First-principles data

Ti2Mn3Ge (P63/mmc, #194) / r2SCAN / modulus of rigidity (G): 92 GPa / elastic modulus (E): 209 GPa
Au3AsS3 (R3c, #161) / r2SCAN / modulus of rigidity (G): 11 GPa / elastic modulus (E): 30 GPa
Ba3MnTa2O9 (P-3m1) / r2SCAN / modulus of rigidity (G): 78 GPa / elastic modulus (E): 200 GPa
Ta4CN3 (C2, #5) / r2SCAN / modulus of rigidity (G): 232 GPa / elastic modulus (E): 568 GPa
Pt2CuGa (I4/mmm, #139) / r2SCAN / modulus of rigidity (G): 68 GPa / elastic modulus (E): 184 GPa
GaAlAs2O8 (P-1, #2) / r2SCAN / modulus of rigidity (G): 139 GPa / elastic modulus (E): 350 GPa
monazite-type BiPO4 / r2SCAN / modulus of rigidity (G): 49 GPa / elastic modulus (E): 128 GPa
CsTa2WTeSe3S2 (Amm2, #38) / r2SCAN / modulus of rigidity (G): 20 GPa / elastic modulus (E): 50 GPa